Simulation summary

Within the study of adsorption in HSE06+D4 (starting from r2SCAN's structures), the (010) surface of wurtz-stannite Ag2HgGeS4 (slab: large) is found to have a HSE06-D4 adsorption energy of CO of -0.33 eV.
Within DFT-PBEsol, La11Rh4In9 (No. 65) is found to have a computed energy band gap of 0.00 eV.
Within RPBE, the (210) surface of maslovite (BiPtTe) is found to have a surface formation energy of 0.27 J/m².
The (0001) surface of Fe2Co3Ge (No. 164) was studied in RPBE, where its energy of oxygen adsorption with the revised Perdew–Burke–Ernzerhof (RPBE) functional equals -0.056 eV.
Within DFT (r2SCAN), Hf2AuSb3 (No. 115) (remark: with spin-orbit coupling) is found to have a decomposition energy (negative if stable) of 37 meV per atom.
MgGaF5 (No. 20) was studied in DFT (r2SCAN), where its shear modulus equals 48 GPa and its Young's modulus of elasticity equals 123 GPa.
The (021) surface of Ti3SnO8 (No. 3) was studied in DFT (r2SCAN), where its surface formation energy equals 1.29 J/m².
Within DFT (r2SCAN), the (103) surface of BaMg5Cu2 (No. 71) is found to have a surface formation energy of 0.65 J/m².
Within DFT (r2SCAN), LiDy2Ir2 (No. 71) is found to have a formation enthalpy of -0.76 eV per atom.
Ag2GeS3 (P21/c) was studied in DFT (r2SCAN), where its electronic dielectric permittivity ε_el (r2SCAN meta-GGA) equals 6.42.
The (101) surface of CuGa2Te4 (I-4) was studied in DFT (r2SCAN), where its surface formation energy equals 0.31 J/m².
MoSi2-type Zr2Pd (I4/mmm) was studied in r2SCAN+rVV10, where its bulk modulus K equals 133 GPa.
The (213) surface of Au2AlBO4 (No. 82) was studied in DFT (r2SCAN) (remark: perhaps lowered by a distortion), where its surface formation energy equals 0.24 J/m².
Within r2SCAN+rVV10, ThSc2Co (No. 63) is found to have a bulk modulus K of 66 GPa.
Within DFT (r2SCAN), Nb4Rh4P4H (No. 6) (spin-unpolarized) is found to have a formation enthalpy of -0.83 eV per atom.
RbGaGeAs4 (No. 62) was studied in r2SCAN+rVV10, where its formation enthalpy equals -0.37 eV per atom.